formula  symmetry  case  functional  remark  result
monoclinic ScAs3Se4Te2  Cm  lattice fixed to that of ScSb3Se4Te2  r2SCAN+D3(BJ)  -  mean distance to the nearest neighbour 2.551 Å; mean distance from the As site to its first shell of neighbours 2.826 Å
trigonal La3YS6  P3m1  -  HSE06  -  computed band gap 3.06 eV
cubic Zr3Ag  Pm-3n  lattice fixed to that of Zr3Zn  LDA  -  density of states within about 0.2 eV of the Fermi level 1.306 states/eV per atom
tetragonal RuPt2Zn  P4/mmm  -  PBEsol  without LO-TO splitting  highest zone-center phonon frequency 217 cm-1
Sc3GaN4  Cmmm  -1.5% biaxial strain in the (010) plane, other dimensions held  SOGGA  -  energy relative to the unstrained cell 8.758 meV/atom; mean in-plane stress, positive in tension -8.766 GPa
tetragonal Pt2Cu5Ag  I4/mmm  -  r2SCAN  -  density of states within about 0.4 eV of the Fermi level 0.378 states/eV per atom; highest zone-centre vibration of the computed cell 250.6 cm⁻¹
hexagonal MgHg2Se3  P63mc  -  r2SCAN  -  computed band gap 0.21 eV
trigonal Fe2Ga3  P-3m1  -  optB88-vdW  -  density of states within about 0.2 eV of the Fermi level 0.625 states/eV per atom; spin polarisation near the Fermi level -51.06 %; largest spin moment on one atom 1.990 μB
tetragonal Ag2AlBSe4  I-4  -  PBEsol  -  mean electron effective mass 0.13 m_e
tetragonal YNiHgGe2  I-4m2  biaxially strained by +0.75% in the (001) plane  MACE-MPA-0 (machine-learned potential)  without LO-TO splitting  highest zone-center phonon frequency 235 cm-1
triclinic InGaTeS5  P1  -  revTPSS  -  computed band gap 2.09 eV
Sn3NO4F3  R3  -  HSE06  doubtful: it includes the strain energy of another functional's geometry  formation energy -1.28 eV/atom
orthorhombic LiAgO  Cmmm  -  r2SCAN+D3(BJ)-ATM  -  volume 11.9 Å³/atom
monoclinic PtAu3  C2/m  (001) plane strained biaxially by +2.4%, remaining dimensions unchanged  HISS+SOC  -  mean Fermi velocity 9.359 10⁵ m/s; energy relative to the unstrained cell 20.78 meV/atom; mean in-plane stress, positive in tension 7.797 GPa
orthorhombic Pd5Zn  Cmmm  -  r2SCAN+SOC  -  formation energy -0.25 eV/atom
orthorhombic Rh3AsP  I212121  biaxially strained by +0.8% in the (100) plane  PBEsol  -  density of states within about 0.2 eV of the Fermi level 0.503 states/eV per atom; energy relative to the unstrained cell 1.900 meV/atom; mean in-plane stress, positive in tension 2.667 GPa